First-principles data

## gallium zinc oxide (amorphous, 5 Ga per 1 Zn), Ga atom (neighbours O at 1.86, 1.87, 1.92 and 1.93 Å; H at 1.74 Å; nearest metal Ga at 2.89 Å; 1.74 Å from the defect) at an O vacancy holding one H (charge 0; as H on metal; the missing O was bonded to 2 Ga and 2 Zn; nearest metals Zn at 1.8 Å, Ga at 1.9 Å, Ga at 2.0 Å, Zn at 2.2 Å and Ga at 3.3 Å)
r²SCAN results
remark: a learned potential made the glass; it may ionize in a larger cell; this form is never the stable one in HSE06
local s spin magnetization inside the PAW sphere: 0.011 electrons
p-orbital spin population in the atom's PAW sphere: 0.015 electrons
on-site d spin population (PAW sphere): 0.005 electrons

## In-Ga-Zn oxide (amorphous, 1:4:1 metal atomic ratio), O atom (neighbours Ga at 1.84 Å (which has 4 O), Ga at 1.89 Å (4 O), Ga at 1.94 Å (4 O); 2.73 Å from the defect) at an O vacancy (charge +1; the missing O was bonded to 2 Ga and 1 Zn; nearest metals Ga at 1.7 Å, Zn at 1.7 Å, Ga at 2.9 Å, Ga at 3.1 Å and Ga at 3.3 Å)
HSE06 on r2SCAN geometries results
remark: a learned potential made the glass; this form is never the stable one in HSE06
local s spin magnetization inside the PAW sphere: 0.008 electrons
p-orbital spin population in the atom's PAW sphere: 0.039 electrons

## low-density a-InGaZnO4 (ρ = 5.24 g/cm³), In atom (neighbours O at 2.06, 2.10, 2.15 and 2.16 Å; nearest metal Zn at 2.91 Å; 1.86 Å from the defect) at an O vacancy with one H 3.8 Å away (charge 0; as H on metal; the missing O was bonded to 1 In and 2 Zn; the metals nearest to the vacant site are Zn at 1.8 Å, In at 1.9 Å, Zn at 2.1 Å, Zn at 2.5 Å and Zn at 3.2 Å)
r²SCAN results
remark: a learned potential made the glass; this form is never the stable one in HSE06
local s spin magnetization inside the PAW sphere: 0.031 electrons
p-orbital spin population in the atom's PAW sphere: 0.035 electrons
on-site d spin population (PAW sphere): 0.021 electrons

## Ga2O3 (amorphous), O atom (neighbours Ga at 1.86 Å (which has 4 O), Ga at 1.91 Å (4 O), Ga at 2.06 Å (4 O); 5.71 Å from the defect) at an O vacancy holding one H (charge 0; as H on metal; the missing O was bonded to 3 Ga; nearest metals Ga at 1.5 Å, Ga at 2.0 Å, Ga at 3.0 Å, Ga at 3.2 Å and Ga at 3.3 Å)
LAK on r2SCAN geometries results
remark: a learned potential made the glass; this form is never the stable one in HSE06
local s spin magnetization inside the PAW sphere: 0.020 electrons
p-orbital spin population in the atom's PAW sphere: 0.069 electrons

## In-Ga-Zn oxide (amorphous, 5:1:6 metal atomic ratio), In atom (neighbours O at 2.09 and 2.14 Å; H at 2.02 Å; nearest metal Zn at 3.24 Å; 1.59 Å from the defect) with the most spin in its sphere at an O vacancy holding one H (charge 0; as H on metal; the missing O was bonded to 2 In and 2 Zn; nearest metals In at 1.6 Å, In at 2.1 Å, Zn at 2.3 Å, Zn at 3.1 Å and Zn at 3.5 Å)
r²SCAN results
remark: a learned potential made the glass; it may ionize in a larger cell; this form is never the stable one in HSE06
local s spin magnetization inside the PAW sphere: 0.219 electrons
p-orbital spin population in the atom's PAW sphere: 0.087 electrons
on-site d spin population (PAW sphere): -0.005 electrons